Computed values

| compound | symmetry | case | method | remark | result |
|---|---|---|---|---|---|
| monoclinic HfO2 | P21/c | Zr on Hf's site next to interstitial H, net spin 1 μB at charge 0 and 0 μB at charge -1, in a metastable form at charge 0 | HISS | one charge is never the lowest (negative U); such values missed their lab check | vertical emission energy for radiative electron capture at charge state 0 1.18 eV; vertical absorption energy for exciting an electron from the defect at charge -1 to the conduction band 5.20 eV |
| β-Si<sub>3</sub>N<sub>4</sub> | - | B<sub>Si</sub>-H<sub>i</sub> complex, total magnetic moment 1 μB for q = -1 and 0 μB for q = -2, metastable configuration at q = -2 | DD-r²SCAN | one charge is never the lowest (negative U); it has rearranged away from the named sites; the pair isn't bound at some charges; such values missed their lab check | vertical emission energy for radiative electron capture at charge state -1 1.32 eV; vertical absorption energy for exciting an electron from the defect at charge -2 to the conduction band 5.33 eV; E<sub>em</sub> for hole capture at q = -2 (vertical, if radiative) 1.62 eV; vertical absorption energy for exciting a valence band electron to the defect at charge -1 5.63 eV |
| Si | - | Au<sub>Si</sub>-Sb<sub>Si</sub> complex, N↑ − N↓ equivalent to 1 μB at q = +1 and 2 μB at q = 0 | HISS | the spin is unsure; such values missed their lab check | vertical emission energy for radiative electron capture at charge state +1 0.91 eV; vertical absorption energy for exciting an electron from the defect at charge 0 to the conduction band 1.18 eV; E<sub>em</sub> for hole capture at q = 0 (vertical, if radiative) 0.24 eV; vertical absorption energy for exciting a valence band electron to the defect at charge +1 0.51 eV |